Simulation summary

A tin substitutional in alpha-Ge (at the measured lattice, charge 0, atom: Ge with 3 Ge at 2.44 Å and 1 Sn at 2.58 Å, 2.6 Å from the defect) was studied in PBEsol ΔSCF on r2SCAN geometries (remark: such values missed their lab check; one k-point can split like atoms by about 0.3 eV), where its Ge 2p core-level binding energy shift from the defect-free crystal equals -0.09 eV.